First-principles data

isolated Ru adatom on W(110) with 25% Zr in the top layer by r2SCAN+rVV10 (remark: not checked against measurements; the added element's arrangement is assumed) → hopping barrier along the easiest diffusion direction 1.860 eV
F_1 on Pd(111) by r2SCAN+rVV10 (remark: this method missed its lab check on barriers; the slab's magnetism may be an artefact) → hopping barrier along the easiest diffusion direction 0.179 eV
isolated Mo adatom on Cu(110) under 3% biaxial compressive strain by r2SCAN+rVV10 (remark: not checked against measurements; the adatom is metastable, as it's lower once it enters or rearranges the surface; the adatom is partly embedded, or the surface buckles under it) → hopping barrier along the easiest diffusion direction 0.156 eV, activation energy for adatom hopping in the second easiest direction 1.256 eV, adatom–substrate atom exchange barrier 0.185 eV
Mo monomer on a pseudomorphic Pd monolayer supported on Mo(110) by r2SCAN+rVV10 (remark: not checked against measurements; functionals disagree on its spin; the added element's arrangement is assumed) → hopping barrier along the easiest diffusion direction 0.309 eV, adatom–substrate atom exchange barrier 0.754 eV
single Au adatom on the bare Ti termination of TiN(111) by rev-vdW-DF2 (remark: the same calculation in r2SCAN+rVV10 missed its lab check on barriers; the program warned about an electronic state) → hopping barrier along the easiest diffusion direction 0.141 eV
Rh_1 on Ta(110) by r2SCAN+rVV10 (remark: this method missed its lab check on barriers) → hopping barrier along the easiest diffusion direction 0.626 eV
a single Mo adatom on Ru(0001) under 3% of biaxial tension by RPBE (remark: not checked against measurements) → hopping barrier along the easiest diffusion direction 0.510 eV
lone Mn adatom on the bare (001) facet of tetragonal W₂N (isotypic with β-Mo₂N) by RPBE (remark: the same calculation in r2SCAN+rVV10 missed its lab check on barriers; the adatom is metastable, as it's lower once it enters or rearranges the surface; the surface is metastable, as it has a lower form) → hopping barrier along the easiest diffusion direction 0.565 eV
isolated Au_ad on Cl:Si(100)-(2×1) (one Si–Cl bond per dimer atom) by r2SCAN+rVV10 (remark: this method missed its lab check on barriers; it lies within the top layers, so is no ordinary adatom) → hopping barrier along the easiest diffusion direction 0.081 eV
a single Cr adatom on Co(0001) by RPBE (remark: the same calculation in r2SCAN+rVV10 missed its lab check on barriers; functionals disagree on its spin) → hopping barrier along the easiest diffusion direction 0.087 eV
Ir self-adatom on Ir(111) with 25 at.% Ta in the outermost layer by r2SCAN+rVV10 (remark: not checked against measurements; the program warned about an electronic state; the added element's arrangement is assumed) → hopping barrier along the easiest diffusion direction 0.601 eV
single Cu adatom on θ-TaN(0001), with a full layer of NH in the places of the next N by RPBE (remark: the same calculation in r2SCAN+rVV10 missed its lab check on barriers; an idealized termination) → hopping barrier along the easiest diffusion direction 0.269 eV
a single Cu adatom on Rh(111) under 3% of biaxial tension by DFT (PBEsol) (remark: not checked against measurements) → hopping barrier along the easiest diffusion direction 0.121 eV